* FrCuO in Cmcm: r²SCAN+D4 CBM effective mass 0.55 mₑ